Calculated properties

1. SrCuBS4 [I-4]: r²SCAN shear modulus of elasticity 28 GPa, elastic modulus 72 GPa
2. Hf2Ir5Be2Al [P4/mbm]: r²SCAN shear modulus of elasticity 134 GPa, elastic modulus 341 GPa
3. Nb3W [Fm-3m]: r²SCAN shear modulus of elasticity 37 GPa, elastic modulus 105 GPa
4. ordered GeSe0.5S0.5 [P21/m]: r2SCAN+D4 shear modulus of elasticity 21 GPa, elastic modulus 49 GPa
5. LiSc2O3 [I4/mmm]: r²SCAN shear modulus of elasticity 112 GPa, elastic modulus 276 GPa
6. YZr2TaO8 [P2/c]: r²SCAN shear modulus of elasticity 79 GPa, elastic modulus 205 GPa
7. TiIrSbO6 [P42nm]: r²SCAN shear modulus of elasticity 86 GPa, elastic modulus 231 GPa
8. Ti3TcO [P4/mmm]: r²SCAN shear modulus of elasticity 102 GPa, elastic modulus 261 GPa